DFT results

Calculations on AsGaO4 (P2_1/c, No. 14) (on the lattice of ScAsO4) with PBEsol0 yield a calculated minimum direct band gap of 2.430 eV.
With HSE06+D3, we obtain for CSe2 (P4_2/mnm, No. 136) (at 6 GPa) an effective mass of electrons of 0.49 m_e.
Calculations on ordered Cd0.125Zn0.875O (P3m1, No. 156) with r2SCAN-L (remark: doubtful: it includes the strain energy of another functional's geometry) yield a ΔHf of -1.51 eV/atom.
Calculations on In4Sb2Se9 (Cm, No. 8) with HSE06+D3(BJ) yield a calculated minimum direct band gap of 1.137 eV.
With PBEsol, we obtain for LaS2Tl (R-3m, No. 166) a crystallographic density Dx of 6.032 g/cm³, a mean nearest-neighbour (NN) spacing of 2.959 Å, a unit cell dimension a of 4.223 Å, a lattice constant c of 21.78 Å and an average distance from the La site to its 6 nearest neighbors of 2.869 Å.
Calculations on ordered Hf0.5Zr0.5IrCoIn (P-4m2, No. 115) (-2.4% biaxial strain in the (001) plane) with HSE06 yield a calculated E_gap of 0.00 eV.
Calculations on CoNbPtRu (Pmmm, No. 47) (-1.5% biaxial strain in the (001) plane) with PET-OMat-S (machine-learned potential) yield a volume of 14.1 A^3/atom.
With PBEsol, we obtain for UVC2 (Pnma) (+2.25% uniaxial strain along [001]) a N(E) within ~0.4 eV of EF of 0.928 states/eV per atom, a strain energy of 6.550 meV atom⁻¹ and a longitudinal stress in uniaxial tension (+) or compression (−) of 8.059 GPa.